Simulation summary

Task: estimate the GGA-PBEsol result for a neutral tantalum monovacancy (site 1 of 3) in ordered Ta0.75Nb0.25SiC2 (#156) (48-atom host supercell, chemical potentials taken from the elemental phases) (remark: doubtful: it includes the strain energy of another functional's geometry).
Answer: formation energy 4.87 eV

Task: estimate the SevenNet-l3i5+D3(BJ) (machine-learned potential) result for a neutral platinum monovacancy in vacancy-ordered double perovskite cesium platinum iodide (36-atom host supercell, chemical potentials taken from the elemental phases).
Answer: formation energy 2.01 eV

Task: estimate the GGA-PBEsol result for a neutral magnesium antisite on the palladium site (12-fold site) in Pd5MgP (#123) (28-atom host supercell, chemical potentials taken from the elemental phases).
Answer: formation energy -0.26 eV

Task: estimate the GGA-PBE result for a neutral silicon monovacancy (next to 2 Co, 2 Ni and 6 Si) in Ni3CoSi8 (#65) (24-atom host supercell, chemical potentials taken from the elemental phases).
Answer: formation energy 1.51 eV

Q: What does GGA-PBEsol give for a neutral zinc monovacancy in zinc oxide (supercell of 36 atoms, under zinc-rich conditions)?
A: The formation energy is 5.45 eV.

Task: estimate the GGA-PBEsol result for a neutral aluminum monovacancy (next to 2 Ga and 1 Ge) in Al2GaSr2Ge (#25) (24-atom host supercell, chemical potentials taken from the elemental phases).
Answer: formation energy 1.47 eV

Task: estimate the GGA-PBEsol result for a neutral fluorine monovacancy (site 3 of 4) in NiMn3F8 (#10) (24-atom host supercell, chemical potentials taken from the elemental phases).
Answer: formation energy 4.78 eV

Task: estimate the PET-OMat-S (machine-learned potential) result for a neutral Rh-on-Li antisite in Li2RhPtGa4 (R-3m) (32-atom cell, from the pure elements).
Answer: formation energy -0.15 eV

Q: What does r²SCAN give for neutral interstitial sulfur in LiSbS3 (#161) (30-atom host supercell, chemical potentials taken from the elemental phases) (remark: doubtful: it includes the strain energy of another functional's geometry)?
A: The formation energy is 0.67 eV.

Task: estimate the SevenNet-l3i5 (machine-learned potential) result for a neutral tin monovacancy (site 3 of 3) in ordered Sn0.375Si0.125Ge0.5 (#156) (32-atom host supercell, chemical potentials taken from the elemental phases).
Answer: formation energy 1.23 eV

Task: estimate the SevenNet-l3i5+D3(BJ) (machine-learned potential) result for a neutral oxygen monovacancy (next to 1 Al and 1 Ta) in barium aluminum tantalate (#123) (40-atom host supercell, chemical potentials taken from the elemental phases).
Answer: formation energy 5.48 eV

Task: estimate the rVV10 result for a neutral nitrogen monovacancy in r-boron nitride (#160) (supercell of 50 atoms, under nitrogen-rich conditions).
Answer: formation energy 7.76 eV

Q: What does PET-OMat-S (machine-learned potential) give for a neutral magnesium monovacancy in spinel magnesium thioaluminate (28-atom host supercell, chemical potentials taken from the elemental phases)?
A: The formation energy is 5.02 eV.

Task: estimate the MACE-MPA-0 (machine-learned potential) result for a neutral hafnium monovacancy in hafnium ditelluride (#164) (supercell of 27 atoms, under hafnium-rich conditions) (remark: doubtful: it includes the strain energy of another functional's geometry).
Answer: formation energy 3.82 eV

Task: estimate the GGA-PBE result for a neutral Si-on-C antisite (site 3 of 3) in Ge2SiC3 (Cm) (36-atom cell, from the pure elements).
Answer: formation energy 0.73 eV

Task: estimate the PBE+D3(BJ) result for a neutral selenium monovacancy (site 2 of 3) in ordered BiSbSe1.5Te1.5 (#8) (30-atom host supercell, chemical potentials taken from the elemental phases).
Answer: formation energy 2.07 eV